rhombohedral Rb3LiU3Se8 in R-3m by r2SCAN+rVV10 → formation energy per atom -1.5 eV/atom
monoclinic MgMnCl6 in C2 by r2SCAN+U+rVV10 → shear modulus of elasticity 10.5 GPa, elastic modulus (E) 26.7 GPa, negative ratio of transverse to axial strain 0.27, volumetric mass density 2.63 g/cc, bulk modulus under hydrostatic loading 17.5 GPa, elastic anisotropy (universal index) 2.6
cubic NbCoCuAl in F-43m by r2SCAN → shortest Co–Al bond length 2.59 Å, shortest Nb–Co bond length 2.59 Å, shortest Nb–Cu bond length 2.59 Å
ScRhIrSi2 in I-4m2 by r2SCAN → reflectance at 450 nm 42 %, reflectance at 550 nm 51 %, reflectance at 633 nm 52 %, reflectance at 650 nm 53 %
Sr3Ag4Zn4 in Immm by r2SCAN → elastic tensor component C44 16.6 GPa, elastic tensor component C55 16.5 GPa, elastic tensor component C66 17.0 GPa
EuPdPt in Imma by r2SCAN → density of electronic states at εF 0.85 per eV per atom
tetragonal Zr2MoAg in P4/mmm by r2SCAN (remark: metallic, and in good metals electrons carry most of the heat) → carrier thermal conductivity at 300 K according to the Wiedemann–Franz law 25 W/(m K), K/μ 3.73, longitudinal speed of sound 4.54 km s⁻¹, sound velocity vT (shear mode) 2.02 km s⁻¹, average sound velocity 2.28 km s⁻¹, Debye temperature θD 252 K, amorphous limit of the lattice thermal conductivity 0.66 W/(m K)
rhombohedral Y4Ti3GeO14 in R-3m by r2SCAN+SOC → VB spin splitting 0.00 meV, valence-band spin-splitting constant 0.00 eV Å, CB spin splitting 0.00 meV, SOC-induced spin-splitting parameter α (conduction band) 0.00 eV Å
hexagonal Re2C in P6_3/mmc by r2SCAN → interband contribution to ε2 at 3 eV 20, interband contribution to ε2 at 5 eV 19
rhombohedral Mg3Pd2In2 in R-3m by r2SCAN → density of electronic states at εF 0.26 per eV per atom
KNaSnS2 in C2/m by r2SCAN+rVV10 → shortest Sn–S bond length 2.43 Å, shortest Na–S bond length 2.79 Å, shortest K–S bond length 3.05 Å
tetragonal Sr2PdCu4Ga3 in P-4m2 by r2SCAN → volume per atom 19 Å^3/atom